{"formula": "SnReSSe₃", "sg": "Pm", "xc": "PBEsol", "remark": "doubtful: it includes the strain energy of another functional's geometry", "formation energy per atom [eV atom⁻¹]": -0.19}
{"formula": "C₆H₄BrNO", "sg": "P2₁", "xc": "GW (G0W0@r2SCAN)", "calculated smallest direct gap [eV]": 2.204}
{"formula": "Tl₂Cu₂ZrSe₄", "sg": "C2/m", "case": "under biaxial strain of +1% in the (001) plane, other dimensions fixed", "xc": "HSE06", "avg. NN distance rNN [Å]": 2.658, "shortest center-to-vertex distance in the Se coordination polyhedron [Å]": 2.449, "longest Se–neighbour distance in the first coordination sphere [Å]": 2.727}
{"formula": "tin(II) oxide", "sg": "I4/m", "case": "+2.4% (100) biaxial strain", "xc": "rev-vdW-DF2", "hole effective mass (harmonic mean over directions) [m_0]": 1.109, "strain energy per atom [meV/atom]": 3.097, "average in-plane stress (σxx + σyy)/2 (tensile > 0) [GPa]": 1.012}
{"formula": "ordered Ta₀.₂Nb₀.₈N", "sg": "R3̄m", "case": "external pressure of 3 GPa", "xc": "r²SCAN", "(V − V0)/V0 [%]": -0.906}
{"formula": "FeAgO₄", "sg": "I4̄", "xc": "LDA", "density of states within about 0.2 eV of the Fermi energy [states/eV per atom]": 0.632, "spin polarization P close to the Fermi level [%]": 60.43, "maximum local spin moment [μB]": 0.597}
{"formula": "VTi₅ZrN₇", "sg": "R3m", "xc": "PBEsol", "volume per atom [Å³/atom]": 9.5}
{"formula": "PuRhAl", "sg": "P6̄2m", "xc": "BLYP+SOC", "remark": "not the ground state", "net magnetization [μB/atom]": 1.51}
{"formula": "lead zinc tungstate", "sg": "Fm3̄m", "xc": "PET-OMat-S (machine-learned potential)", "incompressibility [GPa]": 137}
{"formula": "ordered Cd₀.₂Zn₀.₈O", "sg": "I4/mmm", "xc": "HSE06+BSE", "real part of the complex refractive index at 589 nm with excitonic effects": 2.339}
{"formula": "AlAsS₂", "sg": "P2/c", "xc": "HSE06", "calculated energy gap [eV]": 0.00}
{"formula": "LaIn₃", "sg": "Pm3̄m", "xc": "r²SCAN", "remark": "without LO-TO splitting", "maximum zone-center phonon frequency (no LO-TO splitting) [cm^-1]": 142}
{"formula": "RaCr2Bi2", "sg": "I4/mmm", "xc": "HSE06", "calculated energy gap [eV]": 0.00}
{"formula": "ordered Mn₃Si₁.₅Ge₀.₅", "sg": "R3m", "case": "external pressure of 3 GPa", "xc": "SOGGA", "net magnetization [μB/atom]": 0.58}
{"formula": "CoAgCu₂Al₆", "sg": "P3m1", "xc": "PET-OMat-S (machine-learned potential)", "remark": "without LO-TO splitting", "maximum zone-center phonon frequency (no LO-TO splitting) [cm^-1]": 352}
{"formula": "Ru₂AgCu₃", "sg": "Amm2", "case": "+3% uniaxial strain parallel to [001]", "xc": "r2SCAN+SOC", "volume per atom [Å³/atom]": 13.5}